zinc-blende GaAs [F-43m], Si on As's site next to Sn on Ga's site, charge 0; r2SCAN (remark: such values missed their lab check, which had only other elements; one k-point can split like atoms by about 0.3 eV); initial-state Ga 2p binding-energy shift from the perfect crystal (mean over 3 atoms 3.0 Å from the defect's centre): -0.42 eV
GaP, chlorine substitutional on phosphorus, charge 0; r2SCAN (remark: such values missed their lab check, which had only other elements; one k-point can split like atoms by about 0.3 eV); initial-state Ga 2p binding-energy shift from the perfect crystal (mean over 2 atoms 2.4 Å from the defect's centre): 0.48 eV; initial-state Ga 2p binding-energy shift from the perfect crystal (mean over 2 atoms 2.9 Å from the defect's centre): 0.21 eV; initial-state P 2p binding-energy shift from the perfect crystal (mean over 4 atoms 3.4 Å from the defect's centre): 0.06 eV; initial-state P 2p binding-energy shift from the perfect crystal (mean over 2 atoms 3.7 Å from the defect's centre): -0.01 eV; initial-state Ga 2p binding-energy shift from the perfect crystal (mean over 2 atoms 3.7 Å from the defect's centre): 0.11 eV; initial-state P 2p binding-energy shift from the perfect crystal (mean over 2 atoms 4.0 Å from the defect's centre): 0.20 eV
beta-Ga2O3 [C2/m], Hf on Ga's site next to Li on Ga's site, charge -1, on the Ga site with 6 O at 1.94 to 2.07 Å; r2SCAN (remark: such values missed their lab check, which had only other elements); initial-state Ga 2p binding-energy shift from the perfect crystal (one atom 2.8 Å from the defect's centre): -0.44 eV; initial-state Ga 2p binding-energy shift from the perfect crystal (one atom 4.0 Å from the defect's centre): -0.59 eV; initial-state Ga 2p binding-energy shift from the perfect crystal (one atom 4.1 Å from the defect's centre): -0.59 eV; initial-state Ga 2p binding-energy shift from the perfect crystal (one atom 4.4 Å from the defect's centre): -0.71 eV